Crystal & Space group & Functional & Result \\
\hline
KAsSeS & Cc & r²SCAN with spin–orbit coupling & valence spin splitting 3 meV; valence spin splitting coefficient α 0.08 eV Å; conduction spin splitting 6 meV; conduction spin splitting coefficient α 0.11 eV Å \\
alpha′H-dicalcium silicate & #62 & r²SCAN with spin–orbit coupling & valence spin splitting 0.00 meV; valence spin splitting coefficient α 0.00 eV Å; conduction spin splitting 0.00 meV; conduction spin splitting coefficient α 0.00 eV Å \\
C5H14AsNO4 & #4 & r²SCAN with spin–orbit coupling & valence spin splitting 0.00 meV; conduction spin splitting 0.00 meV \\
CuAuS & #63 & r²SCAN with spin–orbit coupling & valence spin splitting 0.00 meV; valence spin splitting coefficient α 0.00 eV Å; conduction spin splitting 0.00 meV; conduction spin splitting coefficient α 0.00 eV Å \\